{"formula": "A-type lanthanum oxide", "case": "hydrogen at an interstitial site, total magnetic moment 1 μB for q = 0 and 0 μB for q = -1, metastable configuration at q = 0", "xc": "HSE06", "remark": "one charge is never the lowest (negative U)", "acceptor level (0/-1) above Ev [eV]": 1.71, "acceptor level (0/-1) below Ec [eV]": 3.53}
{"formula": "aqueous oxidation of the Si-Si bond of SiF-Si across the dimer of a nine-atom cage cut from Si(100) and capped with H (a cluster model of silicon) by HO2⁻", "case": "3 additional explicit water molecules, 1 M etchant, stepwise oxidation", "xc": "LC-ωPBE-D3(BJ)/SMD//B3LYP-D4", "remark": "this method missed its lab check", "ΔG of the reactant complex vs. separated reactants (25 °C) [kJ/mol]": 19.9, "Gibbs free energy difference ΔG at 25 °C of transition state 1 (Si-O formation accompanied by H transfer) with respect to the sum of the isolated reactants [kJ/mol]": 41.9, "G_rel of the 1st intermediate (adduct, T = 25 °C, referenced to separated reactants) [kJ/mol]": -10.3, "free energy of the Si–Si cleavage transition state TS2 at 25 °C relative to the reactants at infinite separation [kJ/mol]": 8.5, "Gibbs free energy of the second intermediate (bond cleaved, new group on the central atom) relative to the separated reactants at 25 °C [kJ/mol]": -3.1, "Gibbs energy of the third transition state relative to the separated reactants (Si-O forms, O-O breaks and 2 H transfers, 25 °C) [kJ/mol]": 60.0}
{"formula": "CHC adlayer on the Co/Si-terminated CoSi₂(110) surface", "case": "periodic surface cell of 1.21 square nanometres", "xc": "r2SCAN+rVV10//rev-vdW-DF2", "remark": "not checked against measurements; the surface itself rearranges; at best metastable in rev-vdW-DF2", "adlayer formation energy per adsorbate at 9.9/nm², with gaseous CH₄ and H₂ as reference states [eV]": 4.00}
{"formula": "Al(C2H5)2Cp adsorbed on Al/Rh-terminated RhAl(110)", "xc": "optB88-vdW//rev-vdW-DF2", "remark": "the same calculation in rev-vdW-DF2 missed its lab check on binding energies", "harmonic Gibbs free energy of adsorption at 10 Pa and 200 °C [eV]": -0.72, "harmonic Gibbs free energy of adsorption at 10 Pa and 300 °C [eV]": -0.38, "harmonic Gibbs free energy of adsorption at 10 Pa and 400 °C [eV]": -0.05}
{"formula": "homogeneous gas reaction SiF₄ + H → SiF₃ + HF (abstraction by H)", "xc": "CCSD(T)//ωB97X-D3(BJ)", "remark": "the same calculation in ωB97M-V missed its lab check on activation energies", "ΔH‡(298 K) relative to separated reactants on the doublet surface [kJ/mol]": 195.0}
{"formula": "boundary in a bicrystal of MnP-type NiSi twinned on (011)", "xc": "r2SCAN + Landauer transport", "remark": "this method missed its lab check on pure metals' clean boundaries", "RA product [fΩ m²]": 1.83, "average reflection probability R [%]": 50.8, "Landauer conductance divided by cross-sectional area [×10¹⁵ S/m²]": 0.2771}
{"formula": "NH2 adsorbed on Si-terminated tetragonal MoSi2(112) precovered with 16.9 Si per nm²", "case": "1.24 nm² cell", "xc": "optB88-vdW//rev-vdW-DF2", "remark": "the same calculation in rev-vdW-DF2 missed its lab check on clean surfaces; the surface itself rearranges; the layer rearranges into a lower form than its reference; the layer has a lower arrangement that the search missed", "formation energy relative to NH₃(g) and H₂(g) [eV]": -1.09, "adsorption energy difference from the bare surface (positive if weaker) [eV]": -0.04}
{"formula": "gas-phase reaction W(OMe)5 → WH(OMe)4 + HCHO", "xc": "PBE0-D3(BJ)", "remark": "not checked against measurements", "298 K reaction enthalpy [kJ/mol]": 200.5, "ΔS_rxn at 298 K and 1 bar [J/(mol K)]": 160}